{"formula": "LaAlO3 in the amorphous state", "case": "one Ar atom, at one cell's bottleneck, in a ring of 4 Al, 2 La and 6 O atoms, centred 1.13 Å from the nearest atom of the undisturbed glass, closest contact Ar to O 2.59 Å, at the transition state", "xc": "r²SCAN+rVV10", "remark": "a learned potential made the glass; bonds of the glass change", "highest harmonic eigenfrequency of the guest with the glass immobilised [cm-1]": 290, "2nd highest guest harmonic frequency in the frozen-host approximation [cm-1]": 160}